Computed values

With Meep, on r2SCAN+U, we obtain for BaNi₄O₈ in R3̄m (gap: own, wavelength: 365, period: 100, width: 30, height: 150) a wire-grid extinction ratio at 365 nm of 16.4 dB and a wire-grid transmittance at 365 nm of 64 %.

With Meep, on r2SCAN, we obtain for Dy₁₂Pb₃SnB₄ in Im3̄m a wire-grid extinction ratio at 365 nm of 41.1 dB and a wire-grid transmittance at 365 nm of 64 %.

Calculations on Ga₈Bi₃Sb₅ in P4̄ with Meep, on r2SCAN+rVV10 yield a wire-grid extinction ratio at 365 nm of 66.5 dB and a wire-grid transmittance at 365 nm of 57 %.

Calculations on ScOsSi₃ in Cmmm (gap: HSE06, wavelength: 365, period: 100, width: 30, height: 150) with Meep, on r2SCAN yield a wire-grid extinction ratio at 365 nm of 26.5 dB and a wire-grid transmittance at 365 nm of 66 %.

Calculations on Cu₉Cd₃O₁₆ in P4̄ with Meep, on r2SCAN+U with the gap of HSE06 yield a wire-grid extinction ratio at 365 nm of 31.4 dB and a wire-grid transmittance at 365 nm of 63 %.

With Meep, on r2SCAN with the gap of HSE06, we obtain for Bi₂Se₂S in Pnma a wire-grid extinction ratio at 365 nm of 51.2 dB and a wire-grid transmittance at 365 nm of 57 %.

Calculations on IrTeSe in Pnma with Meep, on r2SCAN+rVV10 with the gap of HSE06 yield a wire-grid extinction ratio at 365 nm of 53.8 dB and a wire-grid transmittance at 365 nm of 59 %.

With Meep, on r2SCAN with the gap of HSE06, we obtain for orthorhombic RuTe₂ a wire-grid extinction ratio at 365 nm of 53.1 dB and a wire-grid transmittance at 365 nm of 55 %.

Calculations on Nb₆V₃O₁₁ in P3̄m1 with Meep, on r2SCAN+U yield a wire-grid extinction ratio at 365 nm of 18.6 dB and a wire-grid transmittance at 365 nm of 67 %.

Calculations on IrSi₂ in Cmce with Meep, on r2SCAN yield a wire-grid extinction ratio at 365 nm of 33.3 dB and a wire-grid transmittance at 365 nm of 64 %.

With Meep, on r2SCAN with the gap of HSE06, we obtain for half-Heusler LuNiBi (gap: HSE06, wavelength: 365, period: 100, width: 30, height: 150) a wire-grid extinction ratio at 365 nm of 32.6 dB and a wire-grid transmittance at 365 nm of 64 %.

With Meep, on r2SCAN, we obtain for AuSi in Pmma a wire-grid extinction ratio at 365 nm of 34.7 dB and a wire-grid transmittance at 365 nm of 63 %.

With Meep, on r2SCAN, we obtain for HgGe₅Si₂SbAs in Imm2 (gap: HSE06, wavelength: 365, period: 100, width: 30, height: 100) a wire-grid extinction ratio at 365 nm of 32.3 dB and a wire-grid transmittance at 365 nm of 71 %.

Calculations on Zr₂OsPtSb₂ in P4̄m2 with Meep, on r2SCAN with the gap of HSE06 yield a wire-grid extinction ratio at 365 nm of 52.3 dB and a wire-grid transmittance at 365 nm of 55 %.

Calculations on TaWSi₄ in P4/mmm with Meep, on r2SCAN yield a wire-grid extinction ratio at 365 nm of 60.3 dB and a wire-grid transmittance at 365 nm of 58 %.

With Meep, on r2SCAN, we obtain for Np₃O₈ in Pm (gap: own, wavelength: 365, period: 100, width: 30, height: 150) a wire-grid extinction ratio at 365 nm of 15.4 dB and a wire-grid transmittance at 365 nm of 72 %.